Simulation summary

crystal & space group & theory & net magnetic moment μ [μ_B/atom] \\
\hline
hexagonal Ba$_2$Pt & P6$_3$/mmc & GGA-PBE & 0.00 \\
Cd4BeTe5 & Imm2 & r²SCAN & 0.00 \\
tetragonal CsIrSn & P4/nmm & GGA-PBE & 0.00 \\
orthorhombic LaIr$_2$B$_2$ & Fddd & r²SCAN & 0.00 \\
orthorhombic Cs$_2$Cu$_7$Se$_6$ & C222 & r²SCAN & 0.00 \\
rhombohedral ScZrN$_2$ & R$\bar{3}$m & HSE & 0.00 \\
monoclinic KNaSiO$_3$ & P2$_1$ & r²SCAN & 0.00 \\
NaCl-type cerium monotelluride & - & GGA-PBE & 0.00 \\